1. Co6Ir in Fm-3m, cubic: r2SCAN computed band gap 0.0 eV
2. AlF4SSm in C2/m, monoclinic: r²SCAN+rVV10 volumetric mass density 4.88 g/cm^3, E_hull (compound itself excluded from the hull) 77 meV/atom
3. Cs3AuO (cesium auride oxide) in P6_3/mmc, hexagonal, (21-30) face: r2SCAN (remark: perhaps lowered by a distortion) surface energy per unit area 0.1 J m⁻²
4. CuFeGe in Pbcm, orthorhombic: r2SCAN B_0 120 GPa
5. GaIrMn4Pt2 in I-4m2, tetragonal: r2SCAN max. atomic moment 3.82 μB, magnetisation μ_0M 0.00 T, abs(P(E_F)) 0.00 %, magnetic energy difference ΔE = E_other − E_FM (lowest-energy other order) -172 meV per magnetic atom
6. BaBiCd2GeNa in P2_1/m, monoclinic: r²SCAN+rVV10 formation energy from the elements -0.5 eV atom⁻¹
7. Rh2PdPtIn2Sb2 in Pm: r²SCAN+rVV10 total magnetic moment per atom 0.0 Bohr magnetons per atom
8. Sb2Sn2Zn in C2, monoclinic: r²SCAN+rVV10 volumetric mass density 5.71 g/cm^3, E_hull (compound itself excluded from the hull) 5 meV/atom, cohesive energy of the solid 2.90 eV atom⁻¹, DOS at E_F 0.01 per eV per atom
9. Mn4NbZr in F-43m, cubic: PBEsol volumetric mass density 8.39 g/cm^3, E_hull (compound itself excluded from the hull) 21 meV/atom, DOS at E_F 1.16 per eV per atom
10. GaSi in P-1, triclinic: r2SCAN volumetric mass density 4.08 g/cm^3, E_hull (compound itself excluded from the hull) 25 meV/atom, cohesive energy of the solid 3.73 eV atom⁻¹, DOS at E_F 0.12 per eV per atom
11. HfLaNbO5 in Pca2_1, orthorhombic: r²SCAN+rVV10 total magnetic moment per atom 0.0 Bohr magnetons per atom
12. C5TaTc4WZr4 in P4mm, tetragonal: r2SCAN volumetric mass density 9.79 g/cm^3, cohesive energy of the solid 7.38 eV atom⁻¹, DOS at E_F 0.268 per eV per atom